crystal & symmetry & case & method & remark & surface energy [J/m2] \\
\hline
titanium niobium hydride (Ti$_{2}$NbH$_{7}$) & P$\bar{3}$m1 & (0001) facet & DFT (r2SCAN) & - & 0.65 \\
HgGeTe & P3m1 & (0001) facet & r2SCAN+rVV10 & - & 0.36 \\
PtBi2 & P31m & (0001) surface & r2SCAN+rVV10 & - & 0.37 \\
Ca2Cu3Zn8Al6 & R-3m & (01-12) surface & DFT (r2SCAN) & - & 1.22 \\
3R-calcium disilicide & - & (20$\bar{2}$5) facet & r2SCAN+rVV10 & - & 1.10 \\
antifluorite Mg2Sn & Fm-3m & (111) surface & r2SCAN+rVV10 & - & 0.61 \\
barium nickel phosphide (BaNi$_{2}$P$_{8}$) & I4/mmm & (111) facet, ISPIN = 1 & DFT (r2SCAN) & perhaps lowered by a distortion & 0.29 \\
scandium tin sulfide (Sc$_{2}$SnS$_{5}$) & C2/m & (100) facet & DFT (r2SCAN) & - & 0.25 \\
RaAu intermetallic & Pm$\bar{3}$m & (211) facet & DFT (r2SCAN) & - & 0.44 \\
Sr5Ta4O15 & P-3m1 & (01-12) surface & r2SCAN+rVV10 & - & 1.36 \\
SrNbO3 & Pnma & (100) surface & DFT (r2SCAN) & - & 1.44 \\
Na$_{2}$Li$_{2}$Zn$_{15}$ intermetallic & R$\bar{3}$m & (10$\bar{1}$1) facet, another cut of the same face & DFT (r2SCAN) & - & 0.84 \\
Ni4BeSi & C2/m & (20-1) surface, no spin & DFT (r2SCAN) & - & 2.15 \\
platinum titanium oxide (Pt$_{2}$TiO$_{6}$) & P$\bar{3}$1m & (0001) facet & DFT (r2SCAN) & - & 0.99 \\
Al$_{5}$AsP$_{4}$ & Cmc2$_{1}$ & (110) facet & r2SCAN+rVV10 & - & 1.04 \\
zinc beryllium selenide (ZnBe$_{3}$Se$_{4}$) & I$\bar{4}$2m & (102) facet & r2SCAN+rVV10 & - & 0.65 \\
yttrium bismuth gallium oxide (Y$_{2}$BiGaO$_{5}$) & P$\bar{6}$m2 & (10$\bar{1}$2) facet & DFT (r2SCAN) & - & 1.01 \\
cesium titanium molybdenum oxide (Cs$_{2}$TiMo$_{3}$O$_{12}$) & P1 & (010) facet & DFT (r2SCAN) & - & 0.12 \\
sodium calcium nitride (Na$_{2}$Ca$_{2}$N) & P$\bar{3}$m1 & (0001) facet & r2SCAN+rVV10 & - & 0.59 \\
tin antimonide (Sn$_{4}$Sb) & I4$_{1}$/a & (301) facet & DFT (r2SCAN) & - & 0.28 \\
titanium niobium boride (Ti$_{2}$Nb$_{6}$B) & Cmcm & (131) facet & DFT (PBEsol) & - & 2.40 \\
lead cadmium fluoride (PbCdF$_{6}$) & R$\bar{3}$ & (01$\bar{1}$2) facet & DFT (r2SCAN) & - & 0.35 \\
yttrium beryllium germanide (YBeGe$_{2}$) & Cmcm & (011) facet & r2SCAN+rVV10 & - & 0.90 \\
AgTe7 & C2 & (20-1) surface & r2SCAN+rVV10 & - & 0.24 \\